Simulation summary

| Formula | Space group | Method | Result |
|---|---|---|---|
| C18H16N14O2Zn | P-1 | r2SCAN+rVV10 | electric field gradient V_zz at Zn -4.09 ×10²¹ V/m²; Zn quadrupolar asymmetry parameter η_Q 0.66; absolute value of the nuclear quadrupole coupling constant of zinc 12.1 MHz; maximum zinc nuclear quadrupole resonance (NQR) frequency 3.38 MHz; electric field gradient V_zz at O -13.4 ×10²¹ V/m²; O quadrupolar asymmetry parameter η_Q 0.68 |
| I1 Ni1 O6 Sc1 | P-31c | r²SCAN | electric field gradient V_zz at Ni -0.50 ×10²¹ V/m²; Ni quadrupolar asymmetry parameter η_Q 0.00; absolute value of the nuclear quadrupole coupling constant of nickel 1.98 MHz; maximum nickel nuclear quadrupole resonance (NQR) frequency 0.988 MHz; electric field gradient V_zz at Sc 3.73 ×10²¹ V/m²; Sc quadrupolar asymmetry parameter η_Q 0.00 |
| Cd3 Na2 O10 Si3 | C2/c | r²SCAN | electric field gradient V_zz at Na 1.26 ×10²¹ V/m²; Na quadrupolar asymmetry parameter η_Q 0.53; absolute value of the nuclear quadrupole coupling constant of sodium 3.16 MHz; maximum sodium nuclear quadrupole resonance (NQR) frequency 1.65 MHz |
| Hf3Ti2As3 | P63/mcm | r²SCAN | electric field gradient V_zz at Hf -8.31 ×10²¹ V/m²; Hf quadrupolar asymmetry parameter η_Q 0.10; absolute value of the nuclear quadrupole coupling constant of hafnium 677 MHz; maximum hafnium nuclear quadrupole resonance (NQR) frequency 145 MHz; electric field gradient V_zz at Ti -1.87 ×10²¹ V/m²; Ti quadrupolar asymmetry parameter η_Q 0.00 |
| Bi1 Mn1 O6 Rh1 | P42nm | r2SCAN+U | electric field gradient V_zz at Bi 14.9 ×10²¹ V/m²; Bi quadrupolar asymmetry parameter η_Q 0.72; absolute value of the nuclear quadrupole coupling constant of bismuth 153 MHz; maximum bismuth nuclear quadrupole resonance (NQR) frequency 24.3 MHz; electric field gradient V_zz at Mn 2.17 ×10²¹ V/m²; Mn quadrupolar asymmetry parameter η_Q 0.75 |
| Ge2 Sb1 Sc4 | I-42d | r²SCAN | electric field gradient V_zz at Sc 0.62 ×10²¹ V/m²; Sc quadrupolar asymmetry parameter η_Q 0.30; absolute value of the nuclear quadrupole coupling constant of scandium 3.29 MHz; maximum scandium nuclear quadrupole resonance (NQR) frequency 0.699 MHz; electric field gradient V_zz at Ge 5.61 ×10²¹ V/m²; Ge quadrupolar asymmetry parameter η_Q 0.99 |
| Ba1 Mg1 Mo2 O8 | P-3m1 | r²SCAN | electric field gradient V_zz at Ba -19.9 ×10²¹ V/m²; Ba quadrupolar asymmetry parameter η_Q 0.00; absolute value of the nuclear quadrupole coupling constant of barium 114 MHz; maximum barium nuclear quadrupole resonance (NQR) frequency 56.9 MHz; electric field gradient V_zz at Mg -0.46 ×10²¹ V/m²; Mg quadrupolar asymmetry parameter η_Q 0.00 |
| K2PuBr4Cl2 | C2/m | r2SCAN+U | electric field gradient V_zz at K -1.03 ×10²¹ V/m²; K quadrupolar asymmetry parameter η_Q 0.17; absolute value of the nuclear quadrupole coupling constant of potassium 1.50 MHz; maximum potassium nuclear quadrupole resonance (NQR) frequency 0.755 MHz; electric field gradient V_zz at Br 9.67 ×10²¹ V/m²; Br quadrupolar asymmetry parameter η_Q 0.41 |
| Ca1 O8 Pu1 V2 | I-4m2 | r2SCAN+U | electric field gradient V_zz at Ca 1.84 ×10²¹ V/m²; Ca quadrupolar asymmetry parameter η_Q 0.16; absolute value of the nuclear quadrupole coupling constant of calcium 1.81 MHz; maximum calcium nuclear quadrupole resonance (NQR) frequency 0.388 MHz |
| Al2 Ge2 Sc1 | P-3m1 | r²SCAN | electric field gradient V_zz at Sc -0.53 ×10²¹ V/m²; Sc quadrupolar asymmetry parameter η_Q 0.00; absolute value of the nuclear quadrupole coupling constant of scandium 2.82 MHz; maximum scandium nuclear quadrupole resonance (NQR) frequency 0.605 MHz; electric field gradient V_zz at Al -0.11 ×10²¹ V/m²; Al quadrupolar asymmetry parameter η_Q 0.00 |
| BaMg6Ga2 | P4/mmm | r²SCAN | electric field gradient V_zz at Ba 5.26 ×10²¹ V/m²; Ba quadrupolar asymmetry parameter η_Q 0.00; absolute value of the nuclear quadrupole coupling constant of barium 30.0 MHz; maximum barium nuclear quadrupole resonance (NQR) frequency 15.0 MHz; electric field gradient V_zz at Ga 4.19 ×10²¹ V/m²; Ga quadrupolar asymmetry parameter η_Q 0.00 |
| C30H16Cl2CuN4O4 | P-1 | r2SCAN+rVV10 | electric field gradient V_zz at Cu -9.59 ×10²¹ V/m²; Cu quadrupolar asymmetry parameter η_Q 0.04; absolute value of the nuclear quadrupole coupling constant of copper 51.0 MHz; maximum copper nuclear quadrupole resonance (NQR) frequency 25.5 MHz; electric field gradient V_zz at Cl 14.5 ×10²¹ V/m²; Cl quadrupolar asymmetry parameter η_Q 0.13 |